1. Ti5FeSn3 (P6_3/mcm): DFT-PBE magnetic moment 0.00 μB per atom
2. scheelite-type thorium orthogermanate, +1.5% biaxial strain in the (001) plane, other dimensions held: DFT-r2SCAN electron effective mass 0.64 electron masses